Calculated properties

## atomic N adsorbed on GaN(0001), with three F for every four top Ga atoms, surface concentration 0.95E14 cm-2
r2SCAN+rVV10 results
remark: the slab has an unscreened polarization field; a bond of the surface opens
d_min(N_ads-Ga_surf): 1.92 Å
shortest bond length between adsorbate N and surface N: 1.36 Å